Computed values

crystal; functional; E − E_start [eV]
Si: silicon with 1 B and 1 H added, and 3 Si removed, structure 3a16ed; PBEsol; -1.67